Crystal & Space group & System & Functional & Remark & Result \\
\hline
C6H2B2Cl2Se4 & P-1, No. 2 & - & r²SCAN+D3(BJ) & doubtful & hole eff. mass (directional harmonic avg.) 3.505 m_0 \\
Ge2Sn2Se3Te & Amm2, No. 38 & - & rVV10 & - & hole eff. mass (directional harmonic avg.) 0.139 m_0 \\
RbAlBiH & R3m & - & DFT (PBEsol) & doubtful & hole eff. mass (directional harmonic avg.) 0.115 m_0 \\
Cd4SSe3 & Amm2, No. 38 & - & DFT (r2SCAN) & - & hole eff. mass (directional harmonic avg.) 0.291 m_0 \\
C6H8O4 & P1, No. 1 & (010) biaxial strain, ε = +1.2% & rVV10 & doubtful & hole eff. mass (directional harmonic avg.) 4.657 m_0 \\
C24H14N2O2S2 & P21/c & - & r²SCAN+D3(BJ) & doubtful & hole eff. mass (directional harmonic avg.) 3.097 m_0 \\
NaCu2VSe4 & P-42m, No. 111 & - & hybrid DFT (HSE06) & doubtful & hole eff. mass (directional harmonic avg.) 0.636 m_0 \\
ZrSnS2Se2 & P3m1 & +2.4% biaxial strain in the (0001) plane, other dimensions held & DFT-LDA & - & hole eff. mass (directional harmonic avg.) 0.653 m_0 \\
C7H8N4Te & P21, No. 4 & -3% biaxial strain in (010), no Poisson relaxation & r²SCAN+D3(BJ) & doubtful & hole eff. mass (directional harmonic avg.) 3.333 m_0 \\
yttrium tantalate & I41/a, No. 88 & at a pressure of 20 GPa & DFT (PBEsol) & - & hole eff. mass (directional harmonic avg.) 1.562 m_0 \\
Hg3ZrSe2Br6 & P21/c & - & DFT-LDA & - & hole eff. mass (directional harmonic avg.) 2.275 m_0 \\
beta-aluminum titanate & Cmcm, No. 63 & [001] axis strained uniaxially by +2% & DFT (r2SCAN) & - & hole eff. mass (directional harmonic avg.) 1.096 m_0; energy relative to the unstrained structure 2.667 meV per atom; uniaxial stress σ (positive in tension) 4.308 GPa \\
y-yttrium pyrosilicate & - & (010) biaxial strain, ε = +1% & DFT (r2SCAN) & doubtful & hole eff. mass (directional harmonic avg.) 4.804 m_0 \\
Rb2CdPb & Cmcm, No. 63 & - & DFT (r2SCAN) & doubtful: the gap is so narrow that the bands may be inverted & hole eff. mass (directional harmonic avg.) 0.846 m_0 \\
SrCuSF & P4/nmm, No. 129 & [001] axis strained uniaxially by -2.4% & DFT (PBEsol) & doubtful & hole eff. mass (directional harmonic avg.) 0.865 m_0 \\
silicon tetrafluoride & C2/c, No. 15 & - & HSE06+D3 & doubtful & hole eff. mass (directional harmonic avg.) 7.064 m_0 \\
Hf3Pt2NiSi3 & Imm2, No. 44 & - & DFT (r2SCAN) & - & hole eff. mass (directional harmonic avg.) 0.581 m_0 \\
tetragonal bismuth oxide bromide & - & (001) biaxial strain, ε = -3% & rev-vdW-DF2 & - & hole eff. mass (directional harmonic avg.) 1.068 m_0; optical transition energy (median) 5.374 eV; energy relative to the unstrained structure 17.61 meV per atom; ⟨σ∥⟩ (tension positive) -4.480 GPa \\
AuScTe2 & I-42d, No. 122 & - & DFT (r2SCAN) & - & hole eff. mass (directional harmonic avg.) 1.038 m_0 \\
SrPtCl6 & R-3m & - & TASK & - & hole eff. mass (directional harmonic avg.) 3.124 m_0 \\
Mo4SSe3Te4 & Cm, No. 8 & [010]–[100] shear strain: +2.4% & DFT-LDA & - & hole eff. mass (directional harmonic avg.) 1.437 m_0; energy relative to the unstrained structure 0.803 meV per atom; shear stress 0.480 GPa \\
K2HgSiTe4 & I-42m, No. 121 & [001] axis strained uniaxially by +1.5% & mBJ & - & hole eff. mass (directional harmonic avg.) 0.957 m_0 \\
Al5Sb3Se3 & Pmm2, No. 25 & [010] axis strained uniaxially by +2.4% & DFT (PBEsol) & - & hole eff. mass (directional harmonic avg.) 0.260 m_0; energy relative to the unstrained structure 3.217 meV per atom; uniaxial stress σ (positive in tension) 1.536 GPa \\
C12H14N4O6Zn & P-1 & - & r²SCAN+D4 & doubtful & hole eff. mass (directional harmonic avg.) 2.914 m_0 \\
cesium hexachloroniobate(V) & F-43m, No. 216 & - & SCAN & doubtful & hole eff. mass (directional harmonic avg.) 2.137 m_0 \\
marcasite iron(II) disulfide & Pnnm, No. 58 & [010] axis strained uniaxially by +2.4% & DFT (r2SCAN) & - & hole eff. mass (directional harmonic avg.) 0.879 m_0; energy relative to the unstrained structure 9.077 meV per atom; uniaxial stress σ (positive in tension) 8.914 GPa \\
Ba2PbTeO6 & C2/m, No. 12 & - & DFT (r2SCAN) & - & hole eff. mass (directional harmonic avg.) 0.820 m_0 \\
TeSe3O & P1 & +1.5% uniaxial strain along [010] & DFT (PBEsol) & doubtful & hole eff. mass (directional harmonic avg.) 0.742 m_0 \\
C22H2F10O2S3 & P-1 & - & MS1 & - & hole eff. mass (directional harmonic avg.) 6.781 m_0 \\
C7H4Br2S & P21/m, No. 11 & - & DFT-LDA & doubtful & hole eff. mass (directional harmonic avg.) 3.712 m_0 \\
C4H10N2S4 & P21/c, No. 14 & - & r²SCAN+D3(BJ) & doubtful & hole eff. mass (directional harmonic avg.) 1.328 m_0 \\
fcc argon & Fm-3m, No. 225 & at a pressure of 1.5 GPa & vdW-DF3-opt2 & doubtful & hole eff. mass (directional harmonic avg.) 1.810 m_0 \\